Computed values

| crystal | symmetry | functional | mean Bader charge (Ca) [e] | mean Bader charge (Pt) [e] | mean Bader charge (Te) [e] |
|---|---|---|---|---|---|
| Ca6PtTe2 | P-62m | r2SCAN+rVV10 | 1.24 | -3.78 | -1.84 |